r2SCAN+rVV10 run on H-covered Si(110) surface, apart from the reacting sites, reaction SiH2CH3* → SiH* + CH4(g) (elimination from an adsorbed fragment; the group's CH3 leaves with one of its own H atoms) at two bonded surface atoms (Si-SiH2CH3 and Si-H), 1.25 nm² supercell finished: zero-point correction to the activation barrier (from the start of the path) = -0.07 eV, zero-point correction to the reaction energy (to the separated products) = -0.03 eV
r2SCAN+rVV10 run on low-cristobalite SiO2(101) with 4.9 single silanol groups per square nanometre, reaction O-AlMe(OiPr)* + H → O-Al(OiPr)(CH2)* + H2 (hydrogen abstraction by a radical; following O-H* + AlMe2(OiPr) → O-AlMe(OiPr)* + CH4; the grafted Al is bonded to one O and one OH of the surface), 1.63 nm² supercell finished: zero-point correction to the activation barrier (from the adsorbed state) = -0.07 eV, zero-point correction to the transition-state energy (relative to the separated reactants) = -0.03 eV, zero-point correction to the adsorption energy before reaction = 0.04 eV, zero-point correction to the reaction energy (from the separated reactants to the separated products) = -0.08 eV
r2SCAN+rVV10 run on otherwise clean Si(001)-2×1, reaction H* + H* → H2(g) (recombinative desorption) at facing atoms of two dimer rows (Si-H and Ge-H), 2.36 nm² cell (remark: a bare dimer is flat rather than buckled in some state) finished: zero-point correction to the activation barrier = -0.15 eV